DFT results

crystal	system	functional	result
protonolysis reaction Zn(C₂H₅)(OH)(g) + H₂O(g) → Zn(OH)₂(g) + C₂H₆(g)	-	ωB97X-D3(BJ)	activation entropy at 298 K and 1 bar relative to the separated reactants on the singlet surface -150.0 J/(mol K); ZPVE term in the enthalpy barrier for the singlet channel with respect to infinitely separated reactants -3.4 kJ/mol
gas-phase reaction MoCp2 + Si(NH2)(OSiH3)3 → MoH(NHSi(OSiH3)3)Cp2	second reactant: a molecular model of an amino group on oxide; surface modeled: silicon oxynitride	ωB97X-D3(BJ)	activation entropy at 298 K and 1 bar relative to the separated reactants on the singlet surface -238.6 J/(mol K); ZPVE term in the enthalpy barrier for the singlet channel with respect to infinitely separated reactants 3.6 kJ/mol
gas-phase protolysis MoH2Cp2 + H2O2 → MoH(OOH)Cp2 + H2	-	ωB97X-D3(BJ)	activation entropy at 298 K and 1 bar relative to the separated reactants on the singlet surface -146.1 J/(mol K); ZPVE term in the enthalpy barrier for the singlet channel with respect to infinitely separated reactants -11.2 kJ/mol
insertion Ti(CH₃)Cl₃(g) + SiCl₂(g) → Ti(SiCl₂CH₃)Cl₃(g)	-	ωB97X-D3(BJ)	activation entropy at 298 K and 1 bar relative to the separated reactants on the singlet surface -150.0 J/(mol K); ZPVE term in the enthalpy barrier for the singlet channel with respect to infinitely separated reactants 1.0 kJ/mol
the gas-phase protolysis Ti(CH3)Cl3 + N2H4 → Ti(NH2NH)(CH3)Cl2 + HCl	-	ωB97X-D3(BJ)	activation entropy at 298 K and 1 bar relative to the separated reactants on the singlet surface -166.1 J/(mol K); ZPVE term in the enthalpy barrier for the singlet channel with respect to infinitely separated reactants -7.6 kJ/mol
protonolysis reaction SiCl₃I(g) + HI(g) → SiCl₂I₂(g) + HCl(g)	-	ωB97X-D3(BJ)	activation entropy at 298 K and 1 bar relative to the separated reactants on the singlet surface -139.2 J/(mol K); ZPVE term in the enthalpy barrier for the singlet channel with respect to infinitely separated reactants -0.5 kJ/mol
ligand-exchange pathway from GeH₄ + AlI₃ to GeH₃I + AlHI₂ in the gas phase	-	ωB97X-D3(BJ)	activation entropy at 298 K and 1 bar relative to the separated reactants on the singlet surface -137.4 J/(mol K); ZPVE term in the enthalpy barrier for the singlet channel with respect to infinitely separated reactants 4.3 kJ/mol
the gas-phase abstraction Al(N(CH3)2)3 + NH2 → Al(CH3NCH2)(N(CH3)2)2 + NH3	-	ωB97X-D3(BJ)	activation entropy at 298 K and 1 bar relative to the separated reactants on the doublet surface -137.7 J/(mol K); zero-point energy correction to the activation enthalpy from separated reactants (doublet pathway) 0.3 kJ/mol
ligand-exchange pathway from TaH(CH₃)₃Cl + SiH₄ to TaH₂(CH₃)₃ + SiH₃Cl in the gas phase	-	ωB97X-D3(BJ)	activation entropy at 298 K and 1 bar relative to the separated reactants on the singlet surface -152.4 J/(mol K); ZPVE term in the enthalpy barrier for the singlet channel with respect to infinitely separated reactants 7.6 kJ/mol
Rh(Me-amd)(CO)₂(g) + NH₂(g) → Rh(CH₃NC(CH₃)NCH₂)(CO)₂(g) + NH₃(g)	Me-amd: N,N'-dimethylacetamidinate	ωB97X-D3(BJ)	activation entropy at 298 K and 1 bar relative to the separated reactants on the doublet surface -172.6 J/(mol K); zero-point energy correction to the activation enthalpy from separated reactants (doublet pathway) 7.9 kJ/mol
protonolysis reaction Pt(CH₂CHCH₂)₂(g) + CH₃SH(g) → Pt(CH₂CHCH₂)(CH₃S)(g) + CH₃CHCH₂(g)	-	ωB97X-D3(BJ)	activation entropy at 298 K and 1 bar relative to the separated reactants on the singlet surface -162.7 J/(mol K); ZPVE term in the enthalpy barrier for the singlet channel with respect to infinitely separated reactants -3.4 kJ/mol
oxidative addition reaction MoI₄ + H₂ → MoH₂I₄ in the gas phase	-	ωB97X-D3(BJ)	activation entropy at 298 K and 1 bar relative to the separated reactants on the singlet surface -115.2 J/(mol K); ZPVE term in the enthalpy barrier for the singlet channel with respect to infinitely separated reactants 12.9 kJ/mol